Computed values

bare monoclinic ZrO2(-111), surface O atom (bonded to 3 Zr, and to O of the adsorbate; 0.6 Å below the adsorbate-free surface's top heavy atom) beside adsorbed atomic O, coverage 0.75 per nm² by r2SCAN on r2SCAN+rVV10 geometries → O Bader charge (ground state) -0.78 e
a-InGaZnO (In:Ga:Zn = 3:1:1), In atom (with a share of the trapped electrons; neighbours O at 2.13, 2.19, 2.21 and 2.24 Å; nearest metal In at 2.80 Å; 3.03 Å from the defect) at interstitial H (charge -1; as a hydroxyl; nearest metals Zn at 2.3 Å, In at 2.4 Å, In at 2.5 Å, In at 3.0 Å and In at 3.2 Å) by LAK on r2SCAN geometries (remark: such values missed their lab check, which had only other elements; a learned potential made the glass; it may ionize in a larger cell; metals trap two of the electrons, and in HSE06 such forms are almost never as stable as charge +1) → nuclear quadrupole interaction constant C_Q(¹¹⁵In) 281 MHz, quadrupolar asymmetry parameter η_Q 0.21
amorphous InGaO_x (In/Ga = 1/5), O atom (bonded to 3 Ga; 3.05 Å from the defect) at interstitial H (charge -1; as H on metal; nearest metals Ga at 1.5 Å, Ga at 2.3 Å, Ga at 2.9 Å, Ga at 3.3 Å and In at 3.4 Å) by HSE06 on r2SCAN geometries (remark: such values missed their lab check; a learned potential made the glass; usually not the lowest form at this charge) → oxygen-17 quadrupolar coupling C_Q 4.67 MHz
rhombohedral LaAlO3 in R-3c, Sr on La's site, in its lowest form at each charge by HSEsol (remark: rough, as the host's stress is far from linear; not checked against measurements) → pressure coefficient of the (0/-1) transition level relative to the valence band maximum 0 meV/GPa, pressure coefficient of E_C − ε(0/-1) -11 meV/GPa
HfZrO4 in Pc, Ga on Hf's site next to W on Hf's site, polar orthorhombic phase, Hf and Zr in alternate (001) planes, charge -1, spin 1, about C1 symmetry by r2SCAN on HSE06 geometries → summed spin population Σρ(Ga) 0.01 electrons, summed spin population Σρ(Hf) 0.03 electrons, summed spin population Σρ(O) 0.42 electrons, summed spin population Σρ(W) 1.46 electrons, summed spin population Σρ(Zr) 0.08 electrons
aqueous-phase [Rh(C2H3O2)(H2O)5]2+, octahedral, singlet, ligand bound by 1 carboxyl O; ligand, in any protonation state: acetate by B3LYP-D4/C-PCM with no outer waters → r(O–H) for the most positive H 0.976 Å, zero-point energy (ZPE) 474.1 kJ/mol, coordination number of rhodium 6
cubic molybdenum (Mo) in Im-3m, no. 229, randomly distributed substitutional Hf on Mo sites, defect-to-lattice-site ratio 3.0:100 by LDA on PBEsol geometries → N(E_F) 0.53 states/(eV atom)
SiH3SiH2SiH2 adsorbate on Si-terminated TaSi2(10-12) bearing 15.7 F atoms nm⁻², in-plane cell area 1.53 nm² by rev-vdW-DF2 (remark: the surface itself rearranges; the layer rearranges into a lower form than its reference; the layer has a lower arrangement that the search missed; the search may have missed a lower arrangement of the layer; may include a further rebuilding of the surface) → shortest bond between an Si atom of the adsorbate and an Si atom of the surface 2.42 Å, internal Si-H bond length of the adsorbate 1.49 Å, Si-Si bond length of the adsorbed species 2.35 Å
β-Si3N4(0001) with 6.0 NH2 and 6.0 NH per nm², band of the scissor of NH2 bonded to Hf and Si (2 modes per cell) at the reacting site after the step N-H* + N-HfCl3* → (N)2HfCl2* + HCl (earlier: HfCl4 binds at N-H and loses Cl as HCl), 1.5 nm² cell by r2SCAN+rVV10 (remark: such values missed their lab check in r2SCAN+rVV10; the product may have lower forms) → lowest harmonic frequency in the band 1555 cm⁻¹, ν̃_harm of the band's highest-wavenumber component 1574 cm⁻¹
an extra Ag atom in amorphous SiO2 with one OH group to six Si, charge -1, mean over cells' lowest sites by DFT (r2SCAN) (remark: this method missed its lab check; the glass is a bond-switching model) → shortest Ag–X distance (X = any atom) 1.62 Å
HfSiO4 in I41/amd, F on O's site next to N on O's site, charge -1, spin 1/2, about Cs symmetry, nucleus: Hf with 1 N at 2.08 Å, 6 O at 2.11 to 2.32 Å and 1 F at 2.29 Å, 3.37 Å from the atom with the most spin by DD-PBE0 on HSE06 geometries (remark: this charge is never the stable one) → net unpaired spin inside the atomic Voronoi polyhedron 0.019 electrons
zinc selenide (ZnSe), Li_Zn-Cl_Se complex, charge 0, C3v symmetry, local vibrational mode: the 2nd highest of 2 by DFT (r2SCAN) → mode frequency (harmonic) 319 cm⁻¹, harmonic vibrational frequency (64-site supercell, single k-point) 315 cm⁻¹, harmonic wavenumber ν̃ of the ⁶Li-labeled defect (⁶Li replacing ⁷Li) 342 cm⁻¹
germanium (Ge), Na_Ge center, q = -3, Na displaced from the lattice site on relaxation, similar to a vacancy–interstitial complex, without phonon–carrier scattering by HSE06 (partly with r2SCAN force constants) + T-matrix and Boltzmann transport (remark: the same calculation in r2SCAN missed its lab check on dopants that give free carriers; rough, as it's largely extrapolated to long waves; from a small supercell, whose images affect the defect strongly; rough, as an atom is too loosely held to be harmonic) → κ_ph (T = 300 K, n_def = 1 × 10²¹ cm⁻³) 8.60 W/mK
aqueous acid attack by H3O⁺ on cluster-modeled SiO2 (Si(OH)3-OSi(OH)2F) with hydrolytic Si-O bond rupture, associative pathway, 3 additional explicit waters, etchant concentration 1 mol/L by PBE0-D3(BJ)/SMD//B3LYP-D4 (remark: this method missed its lab check; the change with temperature is unreliable; a structure keeps a stray imaginary mode; probably too high, as the hydronium must stay beside the bond) → log10 of the Eyring rate constant per bond (s⁻¹) at 80 °C and 1 M etchant -2.2, log10 of the Eyring rate constant per bond (s⁻¹) at 160 °C and 1 M etchant -1.5
O_i close to the Ge(001)–HfO2 boundary, 5.9 Å into the amorphous HfO2 from interface 1, the upper (001) face of Ge against HfO2, bonded to 3 Hf + 1 O at charge 0, bonded to 3 Hf at charge -2 by DFT (r2SCAN) (remark: one site in one model; includes a wider rearrangement of the stack; the defect moves or rebonds away from this site; its depth differs with its charge; the same calculation in HSE06 missed its lab check) → defect effective U parameter centered on charge state -1 -1.26 eV
polar o-phase (Pca21) HfO2 (101) film with 8 layers of metal ions and vacuum on both sides, biaxially strained by -1.5%, bare surfaces, polar axis [001] by HSE06 on r2SCAN+rVV10 geometries (remark: not checked against measurements; includes the effect of the field from its faces' net charge; it may have no barrier to the lower form; only metastable) → surface excess energy per unit area, averaged over both sides and referenced to the equally strained crystal 1.968 J m⁻², energy with respect to strain-free monoclinic bulk (P21/c) 637.3 meV per cation
gaseous Ti(MeCp)Cl3, name: trichloro(methylcyclopentadienyl)titanium by G0W0@ωB97X-D3(BJ)//ωB97X-D3(BJ) (remark: not checked against measurements) → binding energy of occupied level 19, counted from the highest, with levels of like energy grouped 24.1 eV, binding energy of occupied level 20, counted from the highest, with levels of like energy grouped 24.2 eV, binding energy of occupied level 21, counted from the highest, with levels of like energy grouped 24.6 eV, binding energy of occupied level 22, counted from the highest, with levels of like energy grouped 28.2 eV
porous OSG (SiCOH) network of composition Si27C18O45H54 with three Si atoms for every two methyl groups, reaction Si-CH3 + HBr → Si-Br + CH4 of one molecule with one Si-CH3 bond, molecule alongside but not yet reacted, at one 1.84 Å bond between the attacked Si (bonded to 3 O, 1 C) and the leaving C (bonded to 3 H, 1 Si, at 111°, 111° and 111° to the bond), selected for its low transition state by r2SCAN+rVV10 (remark: the glass is a bond-switching model) → attacked-Si Bader charge 3.15 e, net atomic charge of the leaving C from Bader analysis -0.78 e, net Bader charge on the reacting molecule's Br -0.24 e, net Bader charge on the transferring H 0.22 e
AlI3 adsorbed on Al/Ni-terminated NiAl(110) precovered with 3.7 (Cp) per nm², 1.64 nm² cell by rev-vdW-DF2 (remark: an adsorbed state may be short-lived; it may split as it lands) → net adsorbate charge (Bader partitioning of the electron density) 0.00 e, adsorbate-induced work function change 1.07 eV, ω_max of the adsorbate (harmonic) 373 cm⁻¹
amorphous InZnO_x (In/Zn = 2/1), O atom (bonded to 3 In and 1 Zn; 2.31 Å from the defect) at an O vacancy holding two H (charge 0; as two H on metals; the missing O was bonded to 4 In; nearest metals In at 1.9 Å, In at 2.1 Å, In at 2.4 Å, In at 2.6 Å and In at 3.4 Å) by DFT (r2SCAN) (remark: such values missed their lab check; a learned potential made the glass) → oxygen-17 quadrupolar coupling C_Q 3.16 MHz, quadrupolar asymmetry parameter η_Q 0.65
gallium nitride (GaN), V_N-P_N complex, total spin moment of 1 μB in the +2 charge state and 0 μB in the +1 charge state by DFT (r2SCAN) (remark: one charge is never the lowest (negative U); one charge would lose its carrier to a band; from an extrapolated curve; such values missed their lab check) → ΔE_rel at q = +2, initial geometry q = +1 0.55 eV, Huang–Rhys factor for lattice relaxation after the charge-state change +1 → +2, evaluated in charge state +2 22
CuAu-I ordered InGaAs2, Si_In-Be_Ga complex, In and Ga in alternate (001) planes (the real alloy is mostly random), charge 0, C1 symmetry, local vibrational mode: the 2nd highest of 6 by RPBE at r2SCAN's lattice → harmonic vibrational frequency (64-site supercell, single k-point) 449 cm⁻¹
initially bare CoSi2(111), ending in a Si-Co-Si trilayer, after adsorbing 16.4 Cl per nm², 1.10 nm² cell by r2SCAN+rVV10 (remark: a rebuilt layer, which a real surface needn't reach; r2SCAN+rVV10's magnetism here may be an artefact) → WF 5.83 eV, ΔWF vs. unmodified surface 0.50 eV
elementary step N(CH3)2* → CH3NCH2* + H* on the Al-terminated (110) surface of Al3Ta at a preadsorbed Al coverage of 17.2 nm⁻², in-plane cell area 1.4 nm² by optB88-vdW//rev-vdW-DF2 (remark: the same calculation in rev-vdW-DF2 missed its lab check on clean surfaces' barriers; the barrier may be too high, as the path starts above the reactants' lowest state; the saddle has no imaginary mode on a rigid slab) → transition-state energy relative to the adsorbed reactant 1.72 eV, transition-state energy relative to that on the clean surface, both referenced to the gas phase 0.41 eV